Simulation summary

[r2SCAN meta-GGA] Mn3Co4Pb (space group I4/mmm): mean atomic volume = 12.7 Å^3/atom
[DFT (PBEsol)] Hg5SSeTe3 (space group R3m), +2% uniaxial strain along [0001]: mean atomic volume = 31.7 Å^3/atom